Within MACE-MPA-0 (machine-learned potential), MoTiNa2O6 (No. 123) is found to have a bulk modulus of 168 GPa.

Within LDA, TaSbO5 (Pm) is found to have a bulk modulus of 191 GPa.

rhombohedral YAl$_4$N$_5$ (R-3m) was studied in PET-MAD-S 1.6 (machine-learned potential), where its bulk modulus equals 222 GPa.

Within MACE-MPA-0 (machine-learned potential), ε-Ti2N (P42/mnm) is found to have a bulk modulus of 206 GPa.

Within PET-OMAD-S (machine-learned potential), monoclinic ScGa$_2$AlN$_4$ (Pm) is found to have a bulk modulus of 172 GPa.

monoclinic PtRuNi$_2$Si$_4$ (Pm) was studied in MACE-MPA-0 (machine-learned potential), where its bulk modulus equals 171 GPa.

Within LDA, cubic TiNi$_2$Al (Fm-3m) is found to have a bulk modulus of 194 GPa.

Within SevenNet-0 (machine-learned potential), monoclinic WGeSi (Cm) is found to have a bulk modulus of 166 GPa.

tetragonal Cr$_2$MnFe (P4/mmm) was studied in PET-OMat-S (machine-learned potential), where its bulk modulus equals 159 GPa.

Within PET-MAD-S 1.6 (machine-learned potential), monoclinic Cu$_2$In$_2$SeS$_3$ (C2) is found to have a bulk modulus of 67 GPa.

Within MACE-MPA-0 (machine-learned potential), rhombohedral Li$_4$Au$_2$GaPb (R3m) is found to have a bulk modulus of 49 GPa.

Within LDA, tetragonal In$_2$BSb$_3$ (I-4m2) is found to have a bulk modulus of 58 GPa.

Within PET-OMat-S (machine-learned potential), orthorhombic Mn$_2$Fe$_3$Pd$_7$ (Fmmm) (remark: not the ground state) is found to have a bulk modulus of 135 GPa.

trigonal HfSSe (P3m1) was studied in optB88-vdW, where its bulk modulus equals 39 GPa.

platinum was studied in MACE-MPA-0 (machine-learned potential), where its bulk modulus equals 250 GPa. As measured, it has a bulk modulus of 277 GPa (298 K).

Within MACE-MPA-0 (machine-learned potential), monoclinic Sc$_5$InN$_6$ (P2/m) is found to have a bulk modulus of 188 GPa.